DFT results

At the r2SCAN+rVV10 level, a Cl atom (bonded to Si, and to Hf of the surface; one of 2 alike) of intact adsorbed SiMe2Cl2 on OH-terminated amorphous HfO$_2$ (6.7 OH nm⁻²) (coverage = 0.84/nm2) (remark: one small patch, and a learned potential made the glass; at best metastable, as a reacted form is lower; a bond of the surface opens) shows a Cl–Si bond length of 2.39 Å, a bond length between adsorbate Cl and surface Hf of 2.97 Å and a z coordinate relative to the highest non-hydrogen atom of the slab without adsorbate of -1.3 Å.